DFT results

| formula | case | functional | remark | isotropic ¹³C hyperfine coupling a [MHz] | axial ¹³C hyperfine coupling b (A∥ = a + 2b) [MHz] |
|---|---|---|---|---|---|
| cubic diamond (C) | divacancy (V2) ($\mathrm{V_{C}}$–$\mathrm{V_{C}}$), charge 0, spin 1, about C2 symmetry, nucleus: C with 4 C at 1.53 to 1.55 Å, 2.43 Å from the atom with the most spin, mean of 6 alike | r2SCAN on HSE06 geometries | the ground state is unsure; may be spin-contaminated; in a test radical the isotropic part was over 25% off the all-electron value | 15.6 | 2.19 |